Calculated properties

Ag2Cr2S6Sn (space group C2/m, no. 12) was studied in r2SCAN, where its 44 component of the elastic stiffness tensor in Voigt notation equals 0.6 GPa, its 55 component of the elastic stiffness tensor in Voigt notation equals 1.3 GPa, its 66 component of the elastic stiffness tensor in Voigt notation equals 38.3 GPa, its 15 component of the elastic stiffness tensor in Voigt notation equals -1.1 GPa, its 25 component of the elastic stiffness tensor in Voigt notation equals 1.9 GPa and its 35 component of the elastic stiffness tensor in Voigt notation equals -1.1 GPa.
Within r2SCAN+rVV10 shifted to the HSE06 gap, C16H10N4O5 (space group C2/c, no. 15) is found to have a lowest photon energy with direct absorption coefficient α_dir ≥ 1 μm⁻¹ of 3.63 eV, a calculated absorption threshold measured from the band-gap energy of 0.22 eV, a lowest photon energy with direct absorption coefficient α_dir ≥ 10 μm⁻¹ of 3.73 eV, a 589 nm absorption coefficient due to k-conserving transitions of 0.00 per μm and an ideal solar cell efficiency for a 0.5 μm thick absorber with direct absorption only of 0.8 %.